DFT results

- PtTeSe₄ (C2/m), 2D form, 3-layer stack: DFT-LDA cleaving energy 0.50 J m⁻²
- Nb₁₀CuRh (C2/m): HISS+SOC cell volume per atom 17.0 Å3/atom
- CsPb2F5 (I4/mmm): DFT-LDA (remark: doubtful: it includes the strain energy of another functional's geometry) ΔEf -2.64 eV/atom
- TaPt (0 0 1) (Pmma), film 5.0 angstroms in thickness: r2SCAN meta-GGA electron work function 4.22 eV